{"compound": "4H-SiC", "space_group": "P63mc", "system": "Al on Si's site next to Al on Si's site, 4H polytype, charge -1, spin 1/2, on the hexagonal site of Si and the hexagonal site of Si, about Cs symmetry, nucleus: C with 2 Si at 1.83 to 1.84 Å and 2 Al at 2.00 Å, with the most spin", "method": "r²SCAN on HSE06 geometries", "remark": "in a test radical the isotropic part was over 25% off the all-electron value", "isotropic ¹³C hyperfine coupling constant [MHz]": 38.9, "¹³C anisotropic hyperfine parameter b (A∥ = a + 2b) [MHz]": 29.9}
{"compound": "cubic diamond (C)", "system": "Ge–Mg complex (Ge_C–Mg_C), charge +1, spin 1/2, about Cs symmetry, nucleus: C with 4 C at 1.48 to 1.57 Å, 1.48 Å from the atom with the most spin, mean of 2 alike", "method": "DD-PBE0 on HSE06 geometries", "isotropic ¹³C hyperfine coupling constant [MHz]": -11.5, "¹³C anisotropic hyperfine parameter b (A∥ = a + 2b) [MHz]": 2.65, "Voronoi atomic spin population ρ [electrons]": 0.010}